{"compound": "vanadium cobalt boride VCoB3", "space_group": "No. 63", "method": "r²SCAN", "elastic constant (C11) [GPa]": 515, "elastic constant (C12) [GPa]": 155, "elastic constant (C13) [GPa]": 166, "elastic constant (C22) [GPa]": 693, "elastic constant (C23) [GPa]": 150, "elastic constant (C33) [GPa]": 626}
{"compound": "lanthanum scandium platinum silicide La2ScPt3Si4", "space_group": "No. 115", "method": "r²SCAN", "elastic constant (C11) [GPa]": 203, "elastic constant (C12) [GPa]": 91.2, "elastic constant (C13) [GPa]": 95.9, "elastic constant (C33) [GPa]": 195, "elastic constant (C44) [GPa]": 65.8, "elastic constant (C66) [GPa]": 48.0}
{"compound": "CaIn2S4", "space_group": "Imma", "method": "r²SCAN", "elastic constant (C11) [GPa]": 101, "elastic constant (C12) [GPa]": 39.3, "elastic constant (C13) [GPa]": 55.2, "elastic constant (C22) [GPa]": 111, "elastic constant (C23) [GPa]": 60.0, "elastic constant (C33) [GPa]": 87.4}
{"compound": "intermetallic Y2Rh3PdGa4", "space_group": "No. 115", "method": "r²SCAN", "elastic constant (C11) [GPa]": 158, "elastic constant (C12) [GPa]": 116, "elastic constant (C13) [GPa]": 124, "elastic constant (C33) [GPa]": 173, "elastic constant (C44) [GPa]": 33.1, "elastic constant (C66) [GPa]": 38.9}